First-principles data

* Al4N3P in No. 6, +3% biaxial strain in the (001) plane, other dimensions held: HISS calculated smallest direct gap 2.058 eV, energy relative to the unstrained cell 26.04 meV/atom, mean in-plane stress, positive in tension 10.69 GPa
* Sc3InAl2N6 in No. 47: r²SCAN calculated smallest direct gap 1.189 eV
* Sr2AuO2F in R-3m: HSE06 calculated smallest direct gap 3.816 eV
* MgCd2S3 in No. 156, -3% biaxial strain in the (0001) plane: HLE16 calculated smallest direct gap 2.853 eV
* ordered Mg0.4Zn0.6Se0.4Te0.6 in No. 160: M06-SX calculated smallest direct gap 1.960 eV
* Na2La4Ta2S11O in P1: HSE06 calculated smallest direct gap 2.406 eV
* InAl2N3 in No. 156, at 3 GPa: DSH calculated smallest direct gap 2.735 eV
* ScAlSi2O7 in No. 5, on the lattice of LuAlSi2O7: HSE06 calculated smallest direct gap 6.338 eV